delafossite AgScO2 [R-3m] was studied in r2SCANh, where its computed minimum direct band gap equals 4.01 eV, its ρ equals 5.58 g/cm3 and its energy relative to competing phases equals -32 meV/atom.
NaLaZn<sub>2</sub>O<sub>4</sub> [#14] was studied in HSE06, where its computed minimum direct band gap equals 3.74 eV.
Within HSE06, CuCdAlTe<sub>3</sub> [#8] is found to have a computed minimum direct band gap of 1.52 eV and a computed SOC-corrected band gap of 1.36 eV.
ordered In<sub>0.5</sub>Al<sub>0.5</sub>O [#227] was studied in r²SCAN, where its computed minimum direct band gap equals 2.72 eV.
Within HSE06, ZnH<sub>2</sub> [#136] is found to have a computed minimum direct band gap of 3.21 eV.
Within HSEsol, YSb<sub>3</sub>S<sub>6</sub> [#31] is found to have a computed minimum direct band gap of 1.77 eV, a ρ of 4.60 g/cm3 and an energy relative to competing phases of 19 meV/atom.
TiV<sub>2</sub>O<sub>7</sub> [#1] was studied in r2SCAN+U, where its computed minimum direct band gap equals 2.30 eV.
Within r²SCAN, Be3P2 [I-42d] is found to have a computed minimum direct band gap of 1.16 eV.
Within HSE06, Be<sub>2</sub>BAsSe<sub>2</sub> [#36] is found to have a computed minimum direct band gap of 3.13 eV, a computed SOC-corrected band gap of 2.49 eV, a ρ of 4.56 g/cm3 and an energy relative to competing phases of 168 meV/atom.
Within HSE06, zinc-blende CdTe [F-43m] is found to have a computed minimum direct band gap of 1.57 eV and a computed SOC-corrected band gap of 1.27 eV. As measured, it has a band gap of 1.5 eV (sphalerite, at Γ).
Within HSE06, MoB<sub>2</sub>S<sub>4</sub> [#166] is found to have a computed minimum direct band gap of 2.44 eV.
Pb2TiO4 [P42/mbc] was studied in r2SCANh, where its computed minimum direct band gap equals 2.89 eV, its computed SOC-corrected band gap equals 2.65 eV, its ρ equals 7.74 g/cm3 and its energy relative to competing phases equals 15 meV/atom.
Within HSE06, Cs<sub>3</sub>ZrTeI<sub>5</sub> [#65] is found to have a computed minimum direct band gap of 1.83 eV and a computed SOC-corrected band gap of 1.63 eV.
Within HSE06, BaInTeI [R3m] is found to have a computed minimum direct band gap of 2.35 eV and a computed SOC-corrected band gap of 2.24 eV.
Within HSE06, HfAl<sub>4</sub>C<sub>4</sub> [#186] is found to have a computed minimum direct band gap of 1.40 eV.
HgSO<sub>4</sub> [#63] was studied in HSE06, where its computed minimum direct band gap equals 3.59 eV, its ρ equals 5.71 g/cm3 and its energy relative to competing phases equals 10 meV/atom. Measurements on HgSO4 (rhombic, Pmn21) find a density of 6.47 g/cm³ (293 K).